Simulation summary

Compound  System  Theory  Remark  Bottom of the slab's unoccupied states relative to vacuum at the end of the step, with any evolved gas removed [eV]
amorphous SiO2 with 4.1 OH per nm²  etch step (*O)3Si(OH) + H2O(g) + H2O(g) → (*O)2Si(OH)2 + *OH + H2O(g) (H2O breaking the Si-O back bond, with a second H2O as the proton's relay), at the Si that starts bonded to O at 1.60, O at 1.63, O at 1.64 and O at 1.64 Å, whose 1.64 Å bond breaks, 1.45 nm² cell  HSE06-D3(BJ)//r2SCAN+rVV10  one patch of a glass that a learned potential made; one site of one small amorphous model; the surface is metastable, as it has a lower form  -1.85